Computed values

Ti2CN in I41/amd, Mo migration by the vacancy mechanism, an ordered alloy, on Ti's site, paired with a vacancy of Ti by r2SCAN => Bader charge of Mo (in the lowest state) 1.62 e, magnetic moment of Mo (in the lowest state) 0.0 μB, relaxation volume (in the lowest state) -1.3 Å³, shortest Mo-C distance (in the lowest state) 1.98 Å, shortest Mo-N distance (in the lowest state) 2.16 Å
F⁻-induced Ge-Ge bond breaking in GeH(GeH3)F-GeH3 (a germanium cluster model) in water, 3 additional explicit H₂O, etchant at 1 mol L⁻¹, associative reaction path by ωB97M-V/SMD//B3LYP-D4 (remark: this method missed its lab check; a structure keeps a stray imaginary mode) => electronic energy of the second intermediate relative to the separated reactants (with the bond broken and a new group on the center) 49.6 kJ/mol
a Si dangling bond (backed by one Ge, one O and one Si) near the interface of HfO2/SiO2 on Si0.75Ge0.25(001) strained to Si, 0.6 Å into the Si0.75Ge0.25 from interface 1, the upper (001) face of Si0.75Ge0.25 against SiO2, total charge +1, reaction: Si-H + H in a bond of the channel → bare Si + H2 by HSE06 (remark: one path at one site in one model; this method missed its lab check) => energy of the initial state relative to the neutral dangling bond alone, H2 in the gas and a hole at the valence edge of Si0.75Ge0.25 -0.26 eV, energy of the transition state relative to the neutral dangling bond alone, H2 in the gas and a hole at the valence edge of Si0.75Ge0.25 0.59 eV, energy of the final state relative to the neutral dangling bond alone, H2 in the gas and a hole at the valence edge of Si0.75Ge0.25 -0.16 eV
amorphous Al2O3 bearing 7.2 OH groups per square nanometer, surface O atom (bonded to H, and to C of the adsorbate; 1.6 Å above the adsorbate-free surface's top heavy atom) beside reacted CO2 (turned into CHO3 (with OH from the slab, on Al)), θ = 0.90 nm⁻² by HSE06 ΔSCF on r2SCAN+rVV10 geometries (remark: one small patch, and a learned potential made the glass; the surface is metastable, as it has a lower form; other products may be lower) => core-level O 1s binding energy (from the vacuum level of the adsorbate-free surface, calibrated to one measured line) 539.52 eV, core-level O 1s binding-energy shift (relative to the substrate's own line) 3.53 eV
bare (110) face of molybdenum, reaction MoOCl4 → MoCl4* + O* at a full inhibitor layer of aniline (bound by aniline → C6H6N* + ½ H2; 2.6 per nm²), A = 1.54 nm² per cell by rev-vdW-DF2//r2SCAN+rVV10 (remark: not checked against measurements; from a constrained structure, not a true saddle; the adsorbed precursor is ionized, so this holds only at about one per cell) => activation barrier (from the adsorbed state) 1.66 eV
the aqueous cleavage of the Si-N bond of SiF3-NHSiH3 (a cluster model of silicon nitride) by water (helped by H2PO4⁻), 3 further explicit waters, etchant at 1 mol/L, associative path by r2SCAN-D4/SMD//B3LYP-D4 (remark: this method missed its lab check) => Gibbs energy of the third intermediate relative to the separated reactants (adduct, 25 °C) -33.0 kJ/mol, Gibbs energy of the fourth intermediate relative to the separated reactants (adduct, 25 °C) -44.3 kJ/mol, Gibbs energy of the fifth transition state relative to the separated reactants (Si-O breaks, 25 °C) 0.3 kJ/mol, Gibbs energy of the fifth intermediate relative to the separated reactants (adduct, 25 °C) -20.9 kJ/mol, Gibbs energy of the sixth transition state relative to the separated reactants (Si-O forms, 25 °C) -2.5 kJ/mol, Gibbs energy of the sixth intermediate relative to the separated reactants (adduct, 25 °C) -30.6 kJ/mol
bare (0001) face of ruthenium, reaction RuCpEt(CO)2 → Ru(C5H5)Et(CO)* + CO* (RuCpEt(CO)2 = dicarbonyl(cyclopentadienyl)(ethyl)ruthenium) at a full inhibitor layer of (dimethylamino)trimethylsilane (bound by SiMe3(NMe2) → SiC5H14N* + ½ H2; 1.9 per nm²), less one molecule per cell,, A = 1.57 nm² per cell by r2SCAN+rVV10 => Bader charge of the reacting C atom at the transition state 0.38 e
amorphous InGaZnO4 bearing 6.9 OH groups per square nanometer, Si atom (in C3H9Si; bonded to 3 C, and to O of the surface) of reacted SiMe3Cl (split into C3H9Si (on O) and Cl (on In)), θ = 0.86 nm⁻² by PBEsol ΔSCF on r2SCAN+rVV10 geometries (remark: its lab check passed, but had no case like this; one small patch, and a learned potential made the glass; the surface is metastable, as it has a lower form; other products may be lower) => core-level Si 2p3/2 binding energy (from the vacuum level of the adsorbate-free surface, calibrated to one measured line) 106.06 eV